| formula | space group | method | B_0 [GPa] |
|---|---|---|---|
| Pm7Mn9O28 | Cm, #8 | r2SCAN+U | 193 |